Task: estimate the r2SCAN on HSE06 geometries result for an interstitial W atom in cubic GaAs (charge +1, spin 1/2, about C3v symmetry, nucleus: As with 4 Ga at 2.46 to 2.50 Å and 1 W at 2.89 Å, 2.89 Å from the atom with the most spin, mean of 3 alike) (remark: the isotropic part lacks core polarization; in a test radical the isotropic part was over 25% off the all-electron value).
Answer: isotropic ⁷⁵As hyperfine coupling a -7.73 MHz and axial ⁷⁵As hyperfine coupling b (A∥ = a + 2b) -3.17 MHz